DFT results

1. pyrite-type PbO2 [Pa-3], (110) surface, 3.8 Å film: r²SCAN surface energy γ 0.82 J/m²
2. triclinic GaAl2N2P [No. 1], neutral P vacancy (next to 3 Al and 1 Ga), 24-atom cell, μi = μi(pure element): BLYP (remark: doubtful: it includes the strain energy of another functional's geometry) E_form 1.23 eV
3. tetragonal Ti8N4O [No. 115], neutral N self-interstitial, 26-atom cell, μi = μi(pure element): DFT-LDA (remark: doubtful: it includes the strain energy of another functional's geometry) E_form -4.39 eV
4. hexagonal Mg3YZn3 [No. 176], neutral Y vacancy, 28-atom cell, μi = μi(pure element): HSE (remark: doubtful: it includes the strain energy of another functional's geometry) E_form 2.03 eV
5. monoclinic MnPt2Se6 [No. 12], 2D slab, 1-layer-thick film: HLE16 magnetic moment per atom 0.33 μ_B/atom
6. hexagonal La3AgSiSe7 [No. 173], Sb on the Se site (site 1 of 3), 1/28 substitution: SevenNet-l3i5 (machine-learned potential) substitution energy E_sub 2.02 eV
7. tetragonal Sc5As4Se [No. 87]: BEEF-vdW (remark: doubtful: it includes the strain energy of another functional's geometry) ΔHf -1.42 eV atom⁻¹
8. monoclinic SrLa2InN [No. 10], Ge on the In site, 1/6 substitution: r²SCAN substitution energy E_sub -0.28 eV
9. tetragonal ScNbGe [No. 139], (001) face, film 22.2 angstroms in thickness: HSE work function Φ 2.89 eV
10. hexagonal Ca2Mg2CuP3 [No. 194]: DD-RSH-CAM computed maximum bandgap in the neighbourhood of the Fermi energy 1.284 eV, computed electronic gap between occupied and empty levels 1.284 eV
11. Pb3SnSe4 [I4/mmm], (100) surface, 15.2 Å film: r²SCAN (remark: doubtful) surface energy γ 0.18 J/m²
12. tetragonal TiTe [No. 129], neutral C in an interstitial position, Ti-rich environment, 32 atoms per supercell: r2SCAN+D3(BJ) E_form 1.78 eV
13. monoclinic LiAgSb2O4 [No. 6]: GGA-PBEsol bulk modulus 33 GPa
14. orthorhombic NbCoCu [No. 38]: GGA-PBEsol density of states within about 0.4 eV of the Fermi energy 1.258 states/eV per atom, spin polarization ratio near the Fermi energy -4.09 %, highest spin magnetic moment among all atomic sites 0.670 μ_B
15. tetragonal Tl6SBr4 [No. 128], Cd on the Tl site (site 1 of 2), 1/24 substitution: DFT-LDA computed maximum bandgap in the neighbourhood of the Fermi energy 0.948 eV, computed electronic gap between occupied and empty levels 0.000 eV
16. C11b Cr2Al [I4/mmm], Sc substituting for Al, 1 in 9: r²SCAN density of states within about 0.4 eV of the Fermi energy 0.731 states/eV per atom